| formula | space group | system | theory | electron affinity χ [eV] |
|---|---|---|---|---|
| scandium oxybromide | - | neutral O vacancy in a sheet, 24-atom cell | DFT (PBEsol) | 4.06 |
| SrInAlGe2 | P3m1 | (11-20) surface, 4.4 Å film | DFT (PBEsol) | 3.61 |